With PBEsol on HSE06 geometries, we obtain for a B$_{Si}$ center in 4H-SiC (4H polytype, charge 0, spin 1/2, on the hexagonal site of Si, about Cs symmetry, nucleus: C with 1 B at 1.66 Å and 3 Si at 1.90 to 1.92 Å, 3.14 Å from the atom with the most spin) an isotropic ¹³C hyperfine coupling constant of 5.32 MHz, a dipolar part of the ¹³C hyperfine interaction, (A∥ − A$_{iso}$)/2 of 3.90 MHz and a site spin magnetisation (Voronoi-cell integration) of 0.036 electrons.